First-principles data

Pb4SnSe3Te2 (R3m), +1.5% biaxial strain in the (11-20) plane, other dimensions held by r2SCAN (remark: doubtful: the cells may differ in a second way, such as a distortion that only some of them made, so their differences needn't come from the stated change) → shortest Sn nearest-neighbour distance 2.824 Å, first-shell Sn bond distance (max.) 3.421 Å